Simulation summary

We ran HSE06 ΔSCF on a Ge atom (bonded to 2 Si at 2.40 to 2.55 Å and 1 Ge at 2.46 Å; 2.0 Å from the defect's centre; 6.3 Å into the Si0.5Ge0.5 from the interface) at a Ge vacancy (charge 0; 4.9 Å into the Si0.5Ge0.5 from the interface) in a stack of pseudomorphic Si0.5Ge0.5 on Si(001) (remark: atoms' shifts narrowly missed their lab check; one small model of the interface) and found that its defect-induced shift in the Ge 2p binding energy of the same atom is -0.04 eV.